Computed values

Within DD-RSH-CAM, the Al_La defect in A-type La2O3 is found to have a nearest-neighbour Al–O distance, charge state +3 of 1.76 Å, an Al dopant offset from the lattice site at q = +3 of 0.62 Å, a nearest-neighbour Al–O distance, charge state +2 of 1.75 Å, an Al dopant offset from the lattice site at q = +2 of 0.63 Å, a nearest-neighbour Al–O distance, charge state 0 of 1.78 Å and an Al dopant offset from the lattice site at q = 0 of 0.87 Å.